Simulation summary

At the LDA (VWN) level, InPdSb in Fmmm (fixed AgInSb cell) shows a DOS near E_F (about ±0.2 eV) of 0.446 states/eV per atom.
According to r2SCAN meta-GGA, Al3Co2Pd in P4/mmm has a DOS near E_F (about ±0.2 eV) of 0.292 states/eV per atom.
At the DFT-LDA level, AlAu4Ca2GaMg2 in C222 (biaxial ε_∥ = -4.5%, (010) plane) (remark: doubtful) shows a DOS near E_F (about ±0.2 eV) of 0.436 states/eV per atom.
According to GGA-PBEsol, In4AlAsSb4 in R3m has a DOS near E_F (about ±0.2 eV) of 0.041 states/eV per atom.
At the MVS level, O2P2S in P-3m1 shows a DOS near E_F (about ±0.2 eV) of 0.164 states/eV per atom.
At the GGA-PBEsol level, FeP2RhSr in I-4m2 shows a DOS near E_F (about ±0.2 eV) of 0.426 states/eV per atom, a Voigt–Reuss–Hill shear modulus of 55.74 GPa, an E_VRH of 140.4 GPa, a C11 of 228.2 GPa, a C12 of 87.80 GPa and a C13 of 57.21 GPa.
At the DFT-LDA level, Y3Ir2Pd in P4/mmm (remark: doubtful) shows a DOS near E_F (about ±0.2 eV) of 0.467 states/eV per atom.
At the r2SCAN meta-GGA level, NaCl-type tin antimonide shows a DOS near E_F (about ±0.2 eV) of 0.387 states/eV per atom and a ⟨v_F⟩ of 14.45 10⁵ m/s.